LuSi (space group Cmcm) | DFT (PBEsol) | heat of formation: -0.87 eV/atom
LiCdPS₄ (space group I4̄) | WC | heat of formation: -0.63 eV/atom
BaCdSnO₄ (space group Pmc2₁) | MACE-MPA-0 (machine-learned potential) | heat of formation: -1.90 eV/atom
Sn4P5N3 (space group R3) | r2SCAN meta-GGA | heat of formation: 0.19 eV/atom
HfNbS2Te2 (space group P3m1) | optPBE-vdW | heat of formation: -1.00 eV/atom
V5Fe (space group Cmmm) | MACE-MPA-0 (machine-learned potential) | heat of formation: -0.10 eV/atom
K₂NaInI₄ (space group P2/m) | mBEEF | heat of formation: -1.40 eV/atom
ZrPtGe (space group F-43m) | TM | heat of formation: -0.97 eV/atom
Sc₃Si₅ (space group P6̄2m) | r2SCAN meta-GGA | heat of formation: -0.64 eV/atom; vs observed: Sc3Si5 (AlB2 type, P6/mmm): formation enthalpy -569 kJ/mol (298 K)
GeTiO₄ (space group C222₁) | SevenNet-l3i5 (machine-learned potential) | heat of formation: -2.32 eV/atom
In₇NAs₆ (space group R3) | DFT (PBEsol) | heat of formation: -0.12 eV/atom
ZnSc2InN (space group P4/mmm) | HSE06 hybrid DFT | heat of formation: -0.81 eV/atom
BaSiP2O8 (space group C2/m) | r2SCAN+D4 | heat of formation: -2.87 eV/atom
La3FeSn (space group P4mm) | HSE06 hybrid DFT | heat of formation: -0.16 eV/atom
MgNbZnNi (space group F4̄3m) | LAK | heat of formation: -0.03 eV/atom
Cd₂SnPbPAs₃ (space group P1) | HSE06 hybrid DFT | heat of formation: -0.11 eV/atom
Ba2AuCuP2 (space group P-6m2) | r2SCAN-L | heat of formation: -0.90 eV/atom
RbAgGaF₅ (space group Pmmm) | r2SCAN meta-GGA | heat of formation: -2.51 eV/atom
Rb₄Au₂HCl (space group P2/m) | PET-OMat-S (machine-learned potential) | heat of formation: -0.68 eV/atom
Co4SbAs3S4 (space group P1) | DFT (PBEsol) | heat of formation: -0.53 eV/atom
Na₂HgBr₃Cl (space group Amm2) | BEEF-vdW | heat of formation: -1.28 eV/atom
Al₂LaInSi (space group I4mm) | DFT (PBEsol) | heat of formation: -0.32 eV/atom
V₂Os (space group P3̄m1) | HSE06 hybrid DFT | heat of formation: -0.52 eV/atom
ScCuSnS₃ (space group Ama2) | DFT (PBEsol) | heat of formation: -1.06 eV/atom
Al₂InGaPSb₃ (space group Amm2) | vdW-DF2 | heat of formation: -0.24 eV/atom
MgCd₄Se₅ (space group I4̄m2) | DFT-LDA | heat of formation: -0.66 eV/atom
SbSCl (space group P3m1) | RPA@r2SCAN (remark: doubtful: it includes the strain energy of another functional's geometry) | heat of formation: -0.55 eV/atom
Hf₃ZrTa₄N₄ (space group I4mm) | BEEF-vdW | heat of formation: -1.07 eV/atom
La₂CP₃ (space group Imm2) | DFT (PBEsol) | heat of formation: -0.69 eV/atom
K5AuCl4 (space group C2/m) | DFT (PBEsol) | heat of formation: -1.60 eV/atom
CaPdLiZn (space group R3m) | SOGGA | heat of formation: -0.35 eV/atom
La₂Fe₂Si₂C (space group C2/m) | PET-OMat-S (machine-learned potential) | heat of formation: -0.61 eV/atom